Computed values

At the a collision-limit estimate on PBE0-D3(BJ) level, the gas-phase reaction Y(dmp)3 → Y(dmp)2 + dmp (dmp: 3-dimethylaminopropyl) (remark: not checked against measurements; the functionals disagree widely) shows a log10(k∞,max/s⁻¹) at 200 °C of -13.3, a log10(k∞,max/s⁻¹) at 300 °C of -7.2 and a log10(k∞,max/s⁻¹) at 400 °C of -2.9.

At the a collision-limit estimate on ωB97M-V//PBE0-D3(BJ) level, the gas-phase reaction RuCpCl(CO)2 → RuCp(CO)2 + Cl (remark: not checked against measurements) shows a log10(k∞,max/s⁻¹) at 200 °C of -19.1, a log10(k∞,max/s⁻¹) at 300 °C of -12.8 and a log10(k∞,max/s⁻¹) at 400 °C of -8.3.

According to a collision-limit estimate on PBE0-D3(BJ), the gas-phase reaction AlH2(NiPr2) → AlH2 + NiPr2 (remark: not checked against measurements) has a log10(k∞,max/s⁻¹) at 200 °C of -21.5, a log10(k∞,max/s⁻¹) at 300 °C of -14.4 and a log10(k∞,max/s⁻¹) at 400 °C of -9.5.

At the a collision-limit estimate on r2SCAN-D4//PBE0-D3(BJ) level, the gas-phase reaction BiCl2(NCO) → BiCl2 + NCO (remark: not checked against measurements) shows a log10(k∞,max/s⁻¹) at 200 °C of -12.7, a log10(k∞,max/s⁻¹) at 300 °C of -7.3 and a log10(k∞,max/s⁻¹) at 400 °C of -3.5.

According to a collision-limit estimate on PBE0-D3(BJ), the gas-phase reaction AlCl2(OtBu) → AlCl2 + OtBu (remark: not checked against measurements) has a log10(k∞,max/s⁻¹) at 200 °C of -30.4, a log10(k∞,max/s⁻¹) at 300 °C of -21.6 and a log10(k∞,max/s⁻¹) at 400 °C of -15.5.

According to a collision-limit estimate on PBE0-D3(BJ), the gas-phase reaction HfCl3(OH) → HfCl2(OH) + Cl (remark: not checked against measurements) has a log10(k∞,max/s⁻¹) at 200 °C of -38.4, a log10(k∞,max/s⁻¹) at 300 °C of -28.8 and a log10(k∞,max/s⁻¹) at 400 °C of -22.0.

At the a collision-limit estimate on PBE0-D3(BJ) level, the gas-phase reaction TaMeCl4 → TaCl4 + Me (remark: not checked against measurements) shows a log10(k∞,max/s⁻¹) at 200 °C of -6.4, a log10(k∞,max/s⁻¹) at 300 °C of -2.2 and a log10(k∞,max/s⁻¹) at 400 °C of 0.8.

According to a collision-limit estimate on CCSD(T)//PBE0-D3(BJ), the gas-phase reaction GaMe2(NH2) → GaMe(NH2) + Me (remark: not checked against measurements) has a log10(k∞,max/s⁻¹) at 200 °C of -17.3, a log10(k∞,max/s⁻¹) at 300 °C of -11.1 and a log10(k∞,max/s⁻¹) at 400 °C of -6.7.

At the a collision-limit estimate on CCSD(T)//PBE0-D3(BJ) level, the gas-phase reaction GaH3(OH2) → GaH3 + H2O (remark: not checked against measurements) shows a log10(k∞,max/s⁻¹) at 200 °C of 10.6, a log10(k∞,max/s⁻¹) at 300 °C of 11.4 and a log10(k∞,max/s⁻¹) at 400 °C of 12.0.

At the a collision-limit estimate on ωB97M-V//PBE0-D3(BJ) level, the gas-phase reaction Hf(OMe)3(SMe) → Hf(OMe)3 + SMe (remark: not checked against measurements) shows a log10(k∞,max/s⁻¹) at 200 °C of -20.8, a log10(k∞,max/s⁻¹) at 300 °C of -13.6 and a log10(k∞,max/s⁻¹) at 400 °C of -8.6.

According to a collision-limit estimate on ωB97M(2)//PBE0-D3(BJ), the gas-phase reaction HfF4(thf) → HfF4 + THF (thf: tetrahydrofuran) (remark: not checked against measurements) has a log10(k∞,max/s⁻¹) at 200 °C of 6.1, a log10(k∞,max/s⁻¹) at 300 °C of 8.0 and a log10(k∞,max/s⁻¹) at 400 °C of 9.4.

According to a collision-limit estimate on CCSD(T)//PBE0-D3(BJ), the gas-phase reaction [InMe2I]2 → 2 InMe2I (remark: not checked against measurements) has a log10(k∞,max/s⁻¹) at 200 °C of 6.2, a log10(k∞,max/s⁻¹) at 300 °C of 8.5 and a log10(k∞,max/s⁻¹) at 400 °C of 10.1.